* CaHf15O31 [P1], (10-1) surface: r2SCAN γ<sub>surf</sub> 1.4 J m-2
* Ti2Ge [Pnma]: r2SCAN formation energy -0.6 eV/atom